Calculated properties

monoclinic RuAg3Br7 (Cm) by r2SCAN+rVV10 => net magnetization 0.2 μB/atom